RbFeOsO6 in P312, no. 149 was studied in r²SCAN+U, where its electron mass m* in the basal (ab) plane equals 1.3 mₑ and its m_e* along c equals 3.7 mₑ.

SrRh2O6 in P-31m, no. 162 was studied in r²SCAN, where its electron mass m* in the basal (ab) plane equals 3.1 mₑ and its m_e* along c equals 2.8 mₑ.

K3Y2ScO6 in C2/m was studied in r²SCAN, where its effective electron mass at 5° to the [101] direction equals 0.73 mₑ, its electron mass parallel to the b-axis equals 0.74 mₑ and its effective electron mass at 2° to the [10−1] direction equals 0.84 mₑ.

Within r²SCAN, pseudowollastonite (CaSiO3) in C2/c is found to have an effective electron mass at 5° to the c direction of 0.50 mₑ and an electron effective mass perpendicular to that direction of 0.49 mₑ.

Within r²SCAN, La6Ge2VS14 in P3, no. 143 is found to have an electron mass m* in the basal (ab) plane of 1.8 mₑ and a m_e* along c of 0.72 mₑ.

Tl2Cr2AsS6 in C2/m, no. 12 was studied in r²SCAN, where its effective electron mass at 4° to the [101] direction equals 1.6 mₑ, its electron mass parallel to the b-axis equals 3.0 mₑ and its effective electron mass at 9° to the [10−1] direction equals 4.8 mₑ.

C10H22O4SeSn2 in P-1, no. 2 was studied in r²SCAN+rVV10, where its electron mass in a direction 22° away from the perpendicular to the b–c plane equals 19 mₑ.

Within r²SCAN, K3GdV2O8 in P21/m is found to have an electron mass parallel to the b-axis of 6.0 mₑ and an effective electron mass at 2° to the c direction of 8.9 mₑ.